Computed values

Ni5GeB2 [I4/mcm] | DFT (r2SCAN) | volume 10 Å³/atom